First-principles data

| formula | space group | case | theory | orientation-averaged phonon thermal conductivity at 300 K from the Boltzmann transport equation using r²SCAN and a modified mass for one element [W/(m·K)] | maximum directional κ_L at 300 K from the r2SCAN phonon Boltzmann transport equation with one element's mass modified [W/(m·K)] | r2SCAN BTE phonon thermal conductivity κ_ph in the direction of poorest heat conduction at 300 K, with one element assigned a different mass [W/(m·K)] | κ_L,max/κ_L,min at 300 K (r²SCAN, BTE, mass of one element modified) | orientationally averaged lattice thermal conductivity κ_l at 300 K with monoisotopic elements and mass substitution on one species (Peierls–Boltzmann equation, r2SCAN) [W/(m·K)] | mean relative phonon linewidth at 300 K (BTE, r2SCAN, one element's mass changed) [%] |
|---|---|---|---|---|---|---|---|---|---|
| spinel In2ZnO4 | - | temperature: 300, mass of: In, mass: 69.7 | Boltzmann equation in r²SCAN, with In's mass set to 69.7 | 18.26 | 18.26 | 18.26 | 1.00 | 18.45 | 1.46 |
| Be2TeS | I-42d, #122 | temperature: 300, mass of: S, mass: 79.0 | Boltzmann equation in r²SCAN+rVV10, with S's mass set to 79 | 46.91 | 48.74 | 46.00 | 1.06 | 62.71 | 0.30 |
| BaGe2O5 | Cmce, #64 | temperature: 300, mass of: Ba, mass: 87.6 | Boltzmann equation in r²SCAN, with Ba's mass set to 87.6 | 5.20 | 7.11 | 2.68 | 2.65 | 5.24 | 1.72 |
| In2Si2O7 | P21/c, #14 | temperature: 300, mass of: In, mass: 27.0 | Boltzmann equation in r²SCAN, with In's mass set to 27 | 9.74 | 10.97 | 9.02 | 1.22 | 9.76 | 1.60 |